| Compound | Space group | Case | Method | Result |
|---|---|---|---|---|
| In2Al3BiSb4 | R3m | (11-20) surface | r2SCAN+rVV10 | IP 4.85 eV |
| CaCoH3 | Pm-3m | - | DFT-r2SCAN | E<sub>form</sub> -0.49 eV/atom |
| monoclinic Pb<sub>4</sub>Hf<sub>3</sub>TiO<sub>12</sub> | Pc | - | DD-r2SCANH with spin-orbit coupling | computed band gap E<sub>g</sub> 3.92 eV |
| tetragonal NbSiSb (0 0 1) surface | P4/nmm | - | DFT-r2SCAN | electron work function 4.89 eV |
| CoNi3Be5 | P3m1 | - | DFT-r2SCAN | modulus of elasticity in shear 118 GPa; E-modulus 293 GPa |
| Sn5Te4Se | I4/m | (001) surface | r2SCAN+rVV10 | surface energy 0.32 J m⁻² |
| rhombohedral MgZr<sub>2</sub>B<sub>4</sub>C | R-3m | - | DFT-r2SCAN | modulus of elasticity in shear 137 GPa; E-modulus 331 GPa |
| orthorhombic CdZn<sub>2</sub>TeIBr<sub>3</sub> | C222<sub>1</sub> | - | DFT-r2SCAN | modulus of elasticity in shear 7 GPa; E-modulus 17 GPa |